| crystal | symmetry | functional | E(trial's own order) − E(lowest order found, collinear or not) [meV per magnetic atom] | energy gain of noncollinear order at fixed geometry [meV per magnetic atom] | spin-spin angle θ$_{ij}$ of the nearest noncollinear pair [degrees] | energy lowering from the most stable collinear to a non-collinear spin structure [meV per magnetic atom] | E(lowest coplanar or collinear) − E(noncoplanar) [meV per magnetic atom] | E$_{FM}$ − E$_{min}$ (minimum over collinear and non-collinear orders) [meV per magnetic atom] |
|---|---|---|---|---|---|---|---|---|
| HTB-iron(III) fluoride | #63 | r2SCAN+U | 7.5 | 7.8 | 118 | 7.5 | 0.0 | 116 |